formula; space group; system; method; result
Zr2Ti3N5; #166; substitutional Hf impurity at the Zr site, 1/8 substitution; PBEsol; near-Fermi-level density of states (DOS, window half-width ≈ 0.4 eV) 0.369 states/eV per atom
Ta2AsP; #38; -; PBEsol; "near-Fermi-level density of states (DOS, window half-width ≈ 0.4 eV) 0.336 states/eV per atom; mixing energy relative to TaAs and TaP in the P63/mmc structure 6.439 meV per atom"
GdPt2Sn; P63/mmc; Al substituting for Sn, 12.5% Al; PBE; "near-Fermi-level density of states (DOS, window half-width ≈ 0.4 eV) 0.492 states/eV per atom; spin polarization P close to the Fermi level -8.78 %; net spin magnetisation per cell 56.84 μB; highest spin moment of any atom 6.971 μB"
TiNbAl6; #12; -; r2SCAN; near-Fermi-level density of states (DOS, window half-width ≈ 0.4 eV) 0.297 states/eV per atom
Hf3SSe4Te; #156; -; PBE; near-Fermi-level density of states (DOS, window half-width ≈ 0.4 eV) 0.138 states/eV per atom
Hf4C3N; R-3m; Zr substituting for Hf (next to 6 C), 6.25% Zr; PBE; near-Fermi-level density of states (DOS, window half-width ≈ 0.4 eV) 0.153 states/eV per atom
δ-molybdenum mononitride; #186; neutral interstitial H, periodic cell with 32 atoms; SCAN; near-Fermi-level density of states (DOS, window half-width ≈ 0.4 eV) 0.366 states/eV per atom
Ta4N5; #87; -; PBEsol; near-Fermi-level density of states (DOS, window half-width ≈ 0.4 eV) 0.199 states/eV per atom
Ti2GeSi3; C222; Al substituting for Si (next to 3 Ge, 6 Si and 5 Ti), 1 in 12; PBEsol; near-Fermi-level density of states (DOS, window half-width ≈ 0.4 eV) 0.399 states/eV per atom
Nb3SnSe5S3; -; sheet; GFN1-xTB (tight binding); near-Fermi-level density of states (DOS, window half-width ≈ 0.4 eV) 0.783 states/eV per atom
filled skutterudite LaFe4P12; -; -; PBE; near-Fermi-level density of states (DOS, window half-width ≈ 0.4 eV) 0.289 states/eV per atom
C15 ZrMo2; #227; -; r2SCAN; near-Fermi-level density of states (DOS, window half-width ≈ 0.4 eV) 0.560 states/eV per atom
WTe2; Pmn21; -; LDA; near-Fermi-level density of states (DOS, window half-width ≈ 0.4 eV) 0.300 states/eV per atom
Pd2Ni3; I4/mmm; neutral Pd-on-Ni antisite (next to 4 Ni and 8 Pd), 25-atom cell; PBE; "near-Fermi-level density of states (DOS, window half-width ≈ 0.4 eV) 1.486 states/eV per atom; spin polarization P close to the Fermi level -60.23 %; net spin magnetisation per cell 12.89 μB; highest spin moment of any atom 0.777 μB"
VC; Immm; -; PBEsol; "near-Fermi-level density of states (DOS, window half-width ≈ 0.4 eV) 0.542 states/eV per atom; free-carrier plasma energy averaged over all directions 6.247 eV; ρ0λ averaged over transport directions 6.286 10⁻¹⁶ Ω m²"
LaRu2P2; #139; substitutional Ba impurity at the La site, 1/5 substitution; PBE; near-Fermi-level density of states (DOS, window half-width ≈ 0.4 eV) 0.511 states/eV per atom